Simulation summary

We ran GGA-PBEsol on HfNaNbO$_6$Sr [P4/nmm] and found that its E$_{form}$ is -3.02 eV per atom. We ran r²SCAN on CdMgSe$_2$ [Amm2] and found that its transverse acoustic velocity v$_T$ in polycrystalline form is 1.578 km/s and its Debye temperature Θ$_D$ from the average sound velocity is 171.8 K. When AlLaNi [C2/m] is calculated with SevenNet-l3i5 (machine-learned potential), the G$_{Hill}$ is 25.37 GPa, the Hill Young's modulus E$_H$ is 66.62 GPa, the ν$_{VRH}$ is 0.313, the longitudinal acoustic velocity (polycrystalline average) is 3.978 km/s, the transverse acoustic velocity v$_T$ in polycrystalline form is 2.076 km/s and the Debye temperature Θ$_D$ from the average sound velocity is 250.2 K. Experimentally, AlLaNi (phase not stated) has a Debye temperature of 228 K (calorimetric, heat capacity). When CoFe$_4$Ni$_{15}$ [P4/mmm] (uniaxial [110] strain of -2%) is calculated with GGA-PBEsol, the length of lattice vector a is 3.445 Å, the c-axis lattice parameter is 17.67 Å, the theoretical density is 9.212 g cm⁻³, the mean nearest-neighbour distance is 2.411 Å, the shortest Ni nearest-neighbour distance is 2.411 Å and the maximum first-shell Ni–neighbour separation r$_{max}$ is 2.471 Å. We ran MACE-MPA-0 (machine-learned potential) on Al4B3P3As4 [R3m] and found that its G$_{Hill}$ is 29.98 GPa, its Hill Young's modulus E$_H$ is 79.95 GPa, its c$_{11}$ is 112.5 GPa, its c$_{12}$ is 59.25 GPa, its c$_{13}$ is 55.58 GPa and its c$_{33}$ is 161.6 GPa. When Sn5Ge2Si3 [R3m] is calculated with LDA, the E$_{form}$ is 0.11 eV per atom. We ran GGA-PBEsol on HfWTi3C5 [R3m] (at 6 GPa) and found that its V/N is 10.2 Å³/atom. We ran GGA-PBEsol on Al$_4$AsNSb$_2$ [P3m1] and found that its mean density of states in a window of roughly ±0.2 eV centred on E$_F$ is 0.183 states/eV per atom. We ran HSE06+D3 on Mo$_2$S$_7$TeW$_2$ [P3m1] (uniaxial [11-20] strain of +1.6%) and found that its mean ε$_{trans}$ is -0.261 %. We ran r²SCAN on Mo$_2$Se$_4$Te$_2$Zr [Cm] (remark: doubtful: it includes the strain energy of another functional's geometry) and found that its E$_{form}$ is -0.73 eV per atom. We ran r²SCAN on I$_6$InPbSc [P312] and found that its compression modulus is 14 GPa. We ran GGA-PBEsol on Cu4In3Bi [Pmm2] and found that its mean density of states in a window of roughly ±0.4 eV centred on E$_F$ is 0.373 states/eV per atom. When neptunium phosphide (NpP) [Fm-3m] is calculated with LDA, the V/N is 20.5 Å³/atom. When Se$_4$Te$_2$VW$_2$ [P3m1] is calculated with GGA-PBEsol (remark: doubtful: it includes the strain energy of another functional's geometry), the E$_{form}$ is -0.44 eV per atom. When In$_6$O$_{12}$SSr$_4$ [I-43m] is calculated with SevenNet-l3i5 (machine-learned potential), the G$_{Hill}$ is 13.05 GPa, the Hill Young's modulus E$_H$ is 36.27 GPa, the c$_{11}$ is 67.33 GPa, the c$_{12}$ is 48.55 GPa, the c$_{44}$ is 16.27 GPa and the ν$_{VRH}$ is 0.390. We ran LDA on beryllium monoxide (BeO) [P4$_2$/mnm] (uniaxial [100] strain of -1%) and found that its computed E$_g$ is 7.24 eV. In experiments on unstrained BeO (P63mc), the band gap is 10.6 eV. When AlRe$_2$V$_3$ [P4/mmm] (lattice parameters set to V$_3$Ta$_2$Al values) is calculated with r2SCAN+rVV10, the magnetic moment per atom is 0.33 μB per atom. We ran rev-vdW-DF2 on HfSe$_{10}$Ti$_4$ [P-3m1] and found that its E$_{form}$ is -1.18 eV per atom. We ran PBEsol+D3 on STe$_2$Zn$_3$ [P3m1] (uniaxial [1-100] strain of -0.5%) and found that its hole effective mass (harmonic mean over directions) is 0.259 m₀. We ran HSE on Ag$_5$F$_4$I [I4/m] ((001)-plane biaxial strain: +2.25%) and found that its computed E$_g$ is 1.73 eV. We ran SevenNet-0 (machine-learned potential) on B2 InRh ((110)-plane biaxial strain: +0.5%) and found that its strain energy per atom is 0.525 meV atom⁻¹ and its average of the two in-plane principal stresses (tension taken as positive) is 0.979 GPa. We ran r2SCAN+SOC on CrMoRu$_6$ [P-6m2] (uniaxial [11-20] strain of +2%) and found that its computed E$_g$ is 0.00 eV. We ran GGA-PBEsol on Co$_3$CuTi$_2$ [P3m1] (under 4.5 GPa pressure) and found that its length of lattice vector a is 2.561 Å, its c-axis lattice parameter is 12.48 Å, its theoretical density is 7.868 g cm⁻³, its mean nearest-neighbour distance is 2.476 Å and its ⟨d⟩ from the Ti site to its 12 NNs is 2.584 Å. We ran EAM (force field) on CoFeNi$_2$ [I4/mmm] ((001)-plane biaxial strain: +2.4%) and found that its strain energy per atom is 3.946 meV atom⁻¹ and its average of the two in-plane principal stresses (tension taken as positive) is 1.959 GPa.